Calculated properties

- HfO₂ (amorphous, 6.7 surface OH per nm²), surface Hf atom (bonded to 6 O, and to I of the adsorbate; 3.1 Å below the adsorbate-free surface's top heavy atom) beside intact adsorbed SiI4, coverage 0.84 per nm²: HSE06 ΔSCF on r²SCAN+rVV10 geometries (remark: its lab check passed, but had no case like this; one small patch, and a learned potential made the glass; its calibration, in a metal, may not carry over; at best metastable, as a reacted form is lower; less sure for a transition metal in a compound) binding energy Eb of the hafnium 4f7/2 level with respect to the vacuum level of the surface without adsorbates (calibrated to one measured line) 20.94 eV